DFT-PBEsol predicts that fcc Pt has a bulk modulus B0 of 290 GPa. Experimentally, it has a bulk modulus of 278.3 GPa (298 K, isothermal).